Q: What does r2SCAN meta-GGA give for NiIr2Zn3 [Cmmm]?
A: The states at the Fermi level is 0.40 per eV per atom.

Task: estimate the r2SCAN meta-GGA result for cubic InRa2SbO6 [Fm-3m, cubic].
Answer: field gradient Vzz (Ra) 0.00 ×10²¹ V/m², field gradient Vzz (In) 0.00 ×10²¹ V/m², field gradient Vzz (Sb) 0.00 ×10²¹ V/m², field gradient Vzz (O) 12.0 ×10²¹ V/m², field gradient's asymmetry (O) 0.00 and quadrupole coupling size (O) 7.42 MHz

Task: estimate the r2SCAN meta-GGA result for W3RhB3 [Cmcm].
Answer: states at the Fermi level 0.44 per eV per atom

Q: What does r²SCAN+rVV10 give for monoclinic SnF2 [C2/m, monoclinic]?
A: The electrons per atom (filled shells, Sn 5s) is 1.7, the band centre from the valence band top (filled shells, Sn 5s) is -3.58 eV, the electrons per atom (filled shells, Sn 5p) is 0.9, the band centre from the valence band top (filled shells, Sn 5p) is -3.85 eV, the electrons per atom (filled shells, F 2p) is 5.6 and the band centre from the valence band top (filled shells, F 2p) is -4.43 eV.

Task: estimate the r2SCAN meta-GGA result for EuNiIn2 [Cmcm].
Answer: permittivity at 633 nm (ε1) 1.7 and permittivity at 633 nm (ε2) 17

Q: What does r2SCAN meta-GGA give for monoclinic FeMn3AsP3 [Pm, monoclinic]?
A: The nearest neighbours (Mn–P) is 2.25 Å, the nearest neighbours (Fe–P) is 2.26 Å and the nearest neighbours (Mn–As) is 2.40 Å.

Task: estimate the r2SCAN meta-GGA result for tetragonal MnTa3 [P4/mmm, tetragonal].
Answer: shear modulus 84.1 GPa, Young's modulus 224 GPa, Poisson ratio 0.33, density 15.4 g/cm³, hydrostatic bulk modulus 220 GPa and universal anisotropy index 0.09

Q: What does r²SCAN+rVV10 give for monoclinic Y5RbSe8 [C2/m, monoclinic]?
A: The nearest neighbours (Y–Se) is 2.78 Å and the nearest neighbours (Rb–Se) is 3.69 Å.

Task: estimate the r2SCAN meta-GGA result for trigonal IrSrTeO6 [P312, trigonal].
Answer: mean Bader basin volume (Sr) 17.8 Å³, mean Bader basin volume (Ir) 12.6 Å³, mean Bader basin volume (Te) 9.1 Å³ and mean Bader basin volume (O) 14.8 Å³

Task: estimate the r2SCAN meta-GGA result for trigonal Co2ScYGe2 [P-3m1, trigonal].
Answer: states at the Fermi level per eV per atom of its element (Y 4d) 0.40, states at the Fermi level per eV per atom of its element (Sc 3d) 0.20, states at the Fermi level per eV per atom of its element (Co 3d) 0.52, states at the Fermi level per eV per atom of its element (Ge 4s) 0.007 and states at the Fermi level per eV per atom of its element (Ge 4p) 0.20

Q: What does r²SCAN+rVV10 give for Ag2PbGeSe4 [I222]?
A: The energy above hull is 21 meV/atom, the cohesive energy is 3.36 eV/atom, the density is 6.79 g/cm³ and the formation energy with spin-orbit coupling is -0.290 eV/atom.

Task: estimate the r2SCAN meta-GGA result for Nb6O [C2/m].
Answer: electrons per atom (filled shells, Nb 4d) 4.1, band centre from the Fermi level (filled shells, Nb 4d) -1.88 eV, electrons per atom (filled shells, O 2p) 4.8 and band centre from the Fermi level (filled shells, O 2p) -7.84 eV